Calculated properties

* GaAl2Sb3 (C222_1, orthorhombic): SCAN calculated smallest valence-to-conduction band gap at the same k-point 1.063 eV
* Al5P2AsN2 (I-4m2, tetragonal), P = 1.5 GPa: HSE06 calculated smallest valence-to-conduction band gap at the same k-point 2.498 eV
* Mg2CuGaSe4 (I-42m, tetragonal): PBEsol calculated smallest valence-to-conduction band gap at the same k-point 0.939 eV
* Bi2TeO6 (Ccce, orthorhombic), in the Bi2SeO6 lattice: GW (G0W0@HSE06) calculated smallest valence-to-conduction band gap at the same k-point 3.110 eV